Calculated properties

compound  space group  case  theory  result
Pb2Zn2SeSTe2  P3m1  -  GLLB-SC  theoretical smallest direct gap 2.068 eV
Si1 Sn5  P-3m1, No. 164  -  DFT (PBEsol)  bulk modulus 45 GPa
Al1 Ni2 W1  Fm-3m, No. 225  at 8 GPa  EAM (force field)  lowest optical phonon at the zone centre (negative if imaginary) 203.4 cm⁻¹
Mn1 O7 Sb2 Zn1  C2, No. 5  -0.8% uniaxial strain along [010]  SevenNet-0 (machine-learned potential)  volume 14.9 Å³/atom